Computed values

hexagonal TiAuAl (P-6m2, no. 187), (11-20) slab, 6.5-Å-thick slab | HSE (remark: doubtful: it includes the strain energy of another functional's geometry) | specific surface energy: 1.79 J m⁻²
tetragonal YRuZn<sub>2</sub> (I4/mmm, no. 139), (100) slab, 8.0-Å-thick slab | HSE | work function Φ: 3.62 eV
monoclinic Co<sub>2</sub>In<sub>2</sub>SnBi (Cm, no. 8) | r²SCAN-L | density of states N(E) averaged over approximately E<sub>F</sub> ± 0.4 eV: 0.778 states/eV per atom
trigonal RaSr<sub>2</sub>Cd<sub>6</sub>As<sub>6</sub> (P-31m, no. 162) | HSE | calculated VBM–CBM gap: 0.80 eV
monoclinic CaAg<sub>2</sub>ZnF<sub>8</sub> (C2/m, no. 12) | r²SCAN+D3(BJ) | volume per atom: 14.2 A^3/atom
MgLaPd4In2 (R-3m) | r²SCAN | density of states N(E) averaged over approximately E<sub>F</sub> ± 0.2 eV: 0.436 states/eV per atom
Nb6Mo5Cu (Immm), (001) surface, 20.2 Å film | HSE | work function Φ: 4.78 eV
Ba3Sr3Ca (P63/m), (0001) surface, 6.9 Å film | r²SCAN+SOC | work function Φ: 2.43 eV